Computed values

Task: estimate the DFT-PBEsol result for CuCPS in Cm.
Answer: atomic volume 18.0 Å3/atom